First-principles data

ordered Ga0.5Al0.5P in P3m1, point defect Hg_Al, 1/9 substitution by SevenNet-0 (machine-learned potential) -> substitution energy 1.8 eV
Ge6Si in Cm, point defect B_Si (site 2 of 2), 1/6 substitution by PBE (remark: doubtful) -> substitution energy 1.0 eV
ScAlN2 in R-3m, Ge substituting for Al, 1 in 7 by PET-MAD-S 1.6+D3(BJ) (machine-learned potential) -> substitution energy 3.5 eV
ordered Ge0.2Si0.8 in Cm, point defect Sb_Si (site 1 of 8), 1/24 substitution by MACE-MPA-0 (machine-learned potential) -> substitution energy 0.6 eV
ZrTa2C3 in P-3m1, point defect Ti_Zr, 1/4 substitution by optB86b-vdW (remark: doubtful: it includes the strain energy of another functional's geometry) -> substitution energy 0.2 eV
ordered MoSe0.5Te1.5 in P3m1, point defect S_Se, 1/4 substitution by rev-vdW-DF2 -> substitution energy -0.4 eV
Cd6SSe5 in R3, point defect Mg_Cd (site 3 of 4), 1/12 substitution by PBEsol (remark: doubtful: it includes the strain energy of another functional's geometry) -> substitution energy -1.5 eV
ordered Sc0.6Al0.4N in R-3m, point defect Sn_Al, 1/8 substitution by PBEsol -> substitution energy 3.4 eV
ordered Ge0.375Si0.625 in P3m1, point defect As_Ge (site 3 of 3), 1/12 substitution by r2SCAN (remark: doubtful: it includes the strain energy of another functional's geometry) -> substitution energy 0.4 eV
CsKAgScCl6 in F-43m, point defect Hg_Ag, 1/4 substitution by LDA (remark: doubtful: it includes the strain energy of another functional's geometry) -> substitution energy 1.1 eV
Ga3AsSb2 in P3m1, point defect Ge_Sb (site 1 of 2), +3% biaxial strain in the (0001) plane (cubic {111}), 1 in 8 substituted by r2SCAN (remark: doubtful: it includes the strain energy of another functional's geometry) -> substitution energy 0.7 eV
Nb2Cr2CN in P4mm, point defect Ta_Nb (next to 4 C and 1 N), 1/8 substitution by LDA (remark: doubtful: it includes the strain energy of another functional's geometry) -> substitution energy -0.3 eV
ordered Si2.5Ge0.5N4 in Pm, point defect O_N (site 5 of 8), 1/16 substitution by SevenNet-0 (machine-learned potential) -> substitution energy -1.1 eV
orthorhombic copper diselenide, point defect In_Cu, 1/8 substitution by PBE (remark: doubtful: it includes the strain energy of another functional's geometry) -> substitution energy -0.6 eV
PbFCl-type yttrium oxychloride, point defect Sr_Y, 1/8 substitution by r2SCAN -> substitution energy 4.1 eV
ordered Ge0.75Si0.25O2 in R-3, point defect Sb_Ge, 1/6 substitution by LDA (remark: doubtful: it includes the strain energy of another functional's geometry) -> substitution energy 2.2 eV
silicon-XII, point defect As_Si (site 1 of 2), 1/32 substitution by LAK (remark: doubtful: it includes the strain energy of another functional's geometry) -> substitution energy 0.7 eV
Hf8C5 in R-3m, point defect Zr_Hf (3-fold site), 1/16 substitution by PBEsol (remark: doubtful: it includes the strain energy of another functional's geometry) -> substitution energy 0.1 eV
cubic strontium disilicide, point defect Al_Si, 1/16 substitution by PBE (remark: doubtful: it includes the strain energy of another functional's geometry) -> substitution energy 0.1 eV
ordered Mg2Si0.5Ge0.5 in P4/mmm, point defect Li_Mg, 1/16 substitution by PET-OMat-S (machine-learned potential) -> substitution energy 0.0 eV
2H-tungsten diselenide, point defect As_Se, 1/16 substitution by LDA (remark: doubtful: it includes the strain energy of another functional's geometry) -> substitution energy 1.5 eV
CuZn2AlSe4 in I-42m, point defect Pb_Al, 1/4 substitution by PBEsol (remark: doubtful: it includes the strain energy of another functional's geometry) -> substitution energy 2.2 eV
Cs2SnI6 in Fm-3m, Ge substituting for Sn, 1 in 4 by PET-OMAD-S (machine-learned potential) -> substitution energy 1.1 eV
ordered In0.5Ga0.5N in P3m1, point defect Zn_Ga, 1/9 substitution by PBE -> substitution energy 2.0 eV
Ru2Al3 in I4/mmm, point defect Hg_Al (next to 6 Al and 8 Ru), 1/15 substitution by PBEsol -> substitution energy 2.7 eV
ordered In0.5Ga0.5Se, point defect Zn_In in a sheet, 1/8 substitution by r2SCAN+rVV10 (remark: doubtful: it includes the strain energy of another functional's geometry) -> substitution energy 0.8 eV
hexagonal close-packed osmium, point defect Ir_Os, 1/36 substitution by SevenNet-0 (machine-learned potential) -> substitution energy 0.0 eV
InAlP2 in P-4m2, Ga substituting for Al, 1 in 8 by PBE+D3(BJ) (remark: doubtful: it includes the strain energy of another functional's geometry) -> substitution energy 0.4 eV
GeSiO4 in Cmmm, Al substituting for Si, 1 in 4 by LDA (remark: doubtful: it includes the strain energy of another functional's geometry) -> substitution energy 0.9 eV
ordered Sc0.75Ga0.25N in R-3m, point defect Hg_Ga, 1/4 substitution by LDA (remark: doubtful: it includes the strain energy of another functional's geometry) -> substitution energy 4.5 eV
AuAg9InSn in Pm, point defect Li_Ag (next to 8 Ag, 2 Au and 2 Sn), 1/18 substitution by PBEsol -> substitution energy -0.8 eV
TiSiC2 in P6_3mc, point defect P_C (next to 1 Si and 3 Ti), 1/16 substitution by PBEsol (remark: doubtful: it includes the strain energy of another functional's geometry) -> substitution energy 1.4 eV